Calculated properties

With r2SCAN meta-GGA, we obtain for Mn3K2S4 (space group No. 13) a vibrational free energy (50 K) of 33 meV/atom, a vibrational free energy (100 K) of 28 meV/atom, a vibrational free energy (200 K) of 9 meV/atom, a vibrational free energy (298 K) of -21 meV/atom, a vibrational free energy (600 K) of -155 meV/atom and a vibrational free energy (1000 K) of -392 meV/atom.

Calculations on V2TiO6 (space group No. 8) with r2SCAN+U yield a vibrational free energy (50 K) of 75 meV/atom, a vibrational free energy (100 K) of 74 meV/atom, a vibrational free energy (200 K) of 68 meV/atom, a vibrational free energy (298 K) of 55 meV/atom, a vibrational free energy (600 K) of -19 meV/atom and a vibrational free energy (1000 K) of -171 meV/atom.